Simulation summary

Q: What does ωB97M-V/SMD//B3LYP-D4 give for the second transition state (TS2) for breaking the Si-N bond of the Si3N4 model cluster Si(NH2)2F-NHSiH3 with HF in water (4 further explicit waters, etchant at 1 mol/L, associative path; at this point: Si-O forms)?
A: The Si-N Wiberg bond order (bond to the leaving group) is 0.69, the intrinsic atomic orbital charge on the central Si is 1.84 e, the intrinsic atomic orbital charge on the leaving N is -1.21 e and the Si-O Wiberg bond order (forming bond) is 0.20.

Q: What does ωB97M-V/SMD//B3LYP-D4 give for the sixth transition state in the aqueous cleavage of the Si-N bond of Si(NH2)2F-NHSiH3 (a cluster model of silicon nitride) by H3PO4 (1 further explicit water, etchant at 1 mol/L, associative path; at this point: Si-N breaks)?
A: The Si-N Wiberg bond order (bond to the leaving group) is 0.06, the intrinsic atomic orbital charge on the central Si is 1.89 e and the intrinsic atomic orbital charge on the leaving N is -1.02 e.

Q: What does ωB97M-V/SMD//B3LYP-D4 give for the seventh transition state in the aqueous cleavage of the Si-N bond of Si(NH2)3-N(SiH3)2 (a cluster model of silicon nitride) by water (helped by NH4⁺) (3 further explicit waters, etchant at 1 mol/L, associative path; at this point: Si-N breaks)?
A: The Si-N Wiberg bond order (bond to the leaving group) is 0.17, the intrinsic atomic orbital charge on the central Si is 1.75 e and the intrinsic atomic orbital charge on the leaving N is -1.13 e.

Task: estimate the ωB97M-V/SMD//B3LYP-D4 result for the first transition state in the aqueous cleavage of the Si-N bond of SiF3-N(SiH3)2 (a cluster model of silicon nitride) by NH2OH (by its O) (3 further explicit waters, etchant at 1 mol/L, associative path; at this point: Si-O forms and H transfer).
Answer: Si-N Wiberg bond order (bond to the leaving group) 0.81, intrinsic atomic orbital charge on the central Si 2.02 e, intrinsic atomic orbital charge on the leaving N -1.35 e and Si-O Wiberg bond order (forming bond) 0.15

Task: estimate the ωB97M-V/SMD//B3LYP-D4 result for transition state 2 of the Si(NH2)3-NHCH3 + OH⁻ reaction in aqueous solution (Si–N scission, cluster model of SiCN) (3 further explicit waters, etchant at 1 mol/L, associative path; at this point: H transfer).
Answer: Si-N Wiberg bond order (bond to the leaving group) 0.51, intrinsic atomic orbital charge on the central Si 1.69 e and intrinsic atomic orbital charge on the leaving N -0.76 e

Task: estimate the ωB97M-V/SMD//B3LYP-D4 result for the second transition state in the aqueous cleavage of the Si-N bond of Si(NH2)2-NH in the ring Si(NH2)2NH(SiH2NH)2 (a cluster model of silicon nitride) by HF with H3O⁺ (3 further explicit waters, etchant at 1 mol/L, its parts already together, associative path; at this point: Si-O forms).
Answer: Si-N Wiberg bond order (bond to the leaving group) 0.75, intrinsic atomic orbital charge on the central Si 1.79 e, intrinsic atomic orbital charge on the leaving N -1.21 e and Si-O Wiberg bond order (forming bond) 0.07

Task: estimate the ωB97M-V/SMD//B3LYP-D4 result for the second intermediate in the H2SO4-assisted hydrolysis of the Si–N bond of Si(NH2)3-N(SiH3)2 (silicon nitride cluster model) in aqueous solution (3 further explicit waters, etchant at 1 mol/L, its parts already together, associative path; at this point: adduct).
Answer: Si-N Wiberg bond order (bond to the leaving group) 0.67, intrinsic atomic orbital charge on the central Si 1.73 e, intrinsic atomic orbital charge on the leaving N -1.34 e and Si-O Wiberg bond order (new bond) 0.71

Task: estimate the ωB97M-V/SMD//B3LYP-D4 result for the first-formed intermediate en route to Si-N bond rupture when HF attacks Si(NH2)F2-N(SiH3)2 (a cluster representing silicon nitride) in water (3 further explicit waters, etchant at 1 mol/L, associative path; at this point: adduct).
Answer: Si-N Wiberg bond order (bond to the leaving group) 0.77, intrinsic atomic orbital charge on the central Si 1.95 e and intrinsic atomic orbital charge on the leaving N -1.33 e

Q: What does ωB97M-V/SMD//B3LYP-D4 give for the fourth transition state in the aqueous cleavage of the Si-N bond of Si(OSiH3)3-NHSiH3 (a cluster model of silicon oxynitride) by water (3 further explicit waters, in pure water, associative path; at this point: Si-N breaks)?
A: The Si-N Wiberg bond order (bond to the leaving group) is 0.19, the intrinsic atomic orbital charge on the central Si is 1.88 e and the intrinsic atomic orbital charge on the leaving N is -0.97 e.

Q: What does ωB97M-V/SMD//B3LYP-D4 give for the first transition state in the aqueous cleavage of the Si-N bond of Si(NH2)2(OH)-NHSiH3 (a cluster model of silicon nitride) by acid hydrolysis with H3O⁺ (3 further explicit waters, etchant at 1 mol/L, associative path; at this point: Si-O forms)?
A: The Si-N Wiberg bond order (bond to the leaving group) is 0.79, the intrinsic atomic orbital charge on the central Si is 1.80 e, the intrinsic atomic orbital charge on the leaving N is -1.20 e and the Si-O Wiberg bond order (forming bond) is 0.16.

Task: estimate the ωB97M-V/SMD//B3LYP-D4 result for TS3 of the aqueous Si(OH)3-N(SiH3)2 + H2F3⁻ reaction (Si–N cleavage, cluster model of SiN_x) (3 further explicit waters, etchant at 1 mol/L, associative path; at this point: Si-N breaks).
Answer: Si-N Wiberg bond order (bond to the leaving group) 0.22, intrinsic atomic orbital charge on the central Si 1.92 e and intrinsic atomic orbital charge on the leaving N -1.13 e

Q: What does ωB97M-V/SMD//B3LYP-D4 give for the third transition state in the aqueous cleavage of the Si-N bond of Si(NH2)3-NHSiF3 (a cluster model of silicon nitride) by water (3 further explicit waters, in pure water, associative path; at this point: Si-N breaks)?
A: The Si-N Wiberg bond order (bond to the leaving group) is 0.11, the intrinsic atomic orbital charge on the central Si is 1.80 e and the intrinsic atomic orbital charge on the leaving N is -1.26 e.